We ran OFR2 on Pd5Li2Sb (space group I4/mmm) and found that its electronic density of states near the Fermi level (within about 0.2 eV) is 0.408 states/eV per atom.
We ran B3PW91 on tetragonal CTe<sub>2</sub> (space group P4<sub>2</sub>/mnm) (at p = 1 GPa) and found that its calculated E<sub>gap</sub> is 1.5 eV.
When orthorhombic CrLuB<sub>4</sub> (space group Cmmm) is calculated with r2SCAN meta-GGA, the electronic density of states near the Fermi level (within about 0.4 eV) is 0.192 states/eV per atom.
We ran HSE06 hybrid DFT on tetragonal NiCr<sub>4</sub>Ta<sub>5</sub> (space group P4/mmm) and found that its calculated E<sub>gap</sub> is 0.0 eV.
We ran SevenNet-0 (machine-learned potential) on MoRuCo2 (space group I4/mmm) (remark: doubtful: it relaxed to a cell whose proportions differ from the given one's by over 8%) and found that its formation energy is -0.1 eV atom⁻¹.
When hexagonal ReCoAs<sub>2</sub> (space group P6<sub>3</sub>/mmc) is calculated with HSE12s (remark: doubtful: it relaxed to a cell whose proportions differ from the given one's by over 8%; without LO-TO splitting), the highest optical phonon frequency at Γ is 288 cm^-1.
When tetragonal Cu<sub>4</sub>PtPd<sub>3</sub> (space group P4/mmm) (P4/mmm atomic arrangement with 33% mixed pairs) is calculated with r2SCAN meta-GGA, the calculated E<sub>gap</sub> is 0.0 eV.
We ran r2SCAN meta-GGA on orthorhombic Al<sub>7</sub>Cu<sub>2</sub>Pt<sub>5</sub> (space group Cmmm) (-2.4% biaxial (001) strain at constant perpendicular cell length) and found that its calculated E<sub>gap</sub> is 0.0 eV.